{"formula": "GaAlNP", "sg": "Pmc21", "case": "at 3 GPa", "xc": "DFT-PBEsol", "calculated smallest direct gap [eV]": 0.299}
{"formula": "CdInScSe₃", "sg": "Cmcm, #63", "case": "fixed ScInZnSe₃ cell", "xc": "r2SCAN0", "calculated smallest direct gap [eV]": 3.025}
{"formula": "BaPbBO3Br", "sg": "P3", "case": "-1.2% biaxial strain in the (0001) plane", "xc": "DFT-HSE06", "calculated smallest direct gap [eV]": 5.279}
{"formula": "AlBN2", "sg": "Pm", "xc": "DFT-HSE06", "calculated smallest direct gap [eV]": 4.489}